* rutile GeO2 (P42/mnm) with Ce on 6.25% of the Ge sites (2.2×10²¹ cm⁻³), periodic array of neutral dopants, at the undoped r2SCAN lattice, site symmetry mmm, no spin-orbit coupling: DFT-r2SCAN (remark: not checked against measurements; another form is close in energy, and other methods may prefer it) mean energy of the Ce f level in the conduction band (above the valence band edge) 3.23 eV, bottom of the Ce f level in the conduction band (above the valence band edge) 2.94 eV, top of the Ce f level in the conduction band (above the valence band edge) 3.73 eV, filling of the Ce f level in the conduction band 0.0 %, share on Ce of the Ce f level in the conduction band 92 %